Calculated properties

Compound  System  Functional  Remark  Energy change on filling the oxygen vacancy from ½Cl2 (charge 0 before and +1 after, Fermi level at the conduction band edge, negative if favourable) [eV]  Energy change on filling the oxygen vacancy from ½Cl2 (charge +2 before and +1 after, Fermi level at the conduction band edge, negative if favourable) [eV]
amorphous InGaZnO4 with one O atom replaced by Cl  on O site, pre-defect bond distances 1.91 Å to Zn and 2.16/2.16/2.29 Å to In  DD-PBE0  a learned potential made the glass; not checked against measurements; one site in one model  -0.66  -2.38
Cl_O in amorphous In-Ga oxide (In:Ga = 3:1)  at an O position whose bonds measured 1.81 and 1.99 Å to Ga and 2.10 Å to In before the defect was introduced  DFT-HSE06  a learned potential made the glass; not checked against measurements; one site in one model  -1.07  -0.65